Hf3Ti2SiC6 (space group P31m) | PET-OMAD-S (machine-learned potential) | bulk modulus K: 184 GPa
N3Sc2Y (space group I4/mmm, #139) | r²SCAN | bulk modulus K: 190 GPa
Br2Cl6HfZr (space group P1, #1) | PET-OMAD-S+D3(BJ) (machine-learned potential) | bulk modulus K: 14 GPa
InN3ScY (space group P3m1, #156) | PET-OMAD-S (machine-learned potential) | bulk modulus K: 176 GPa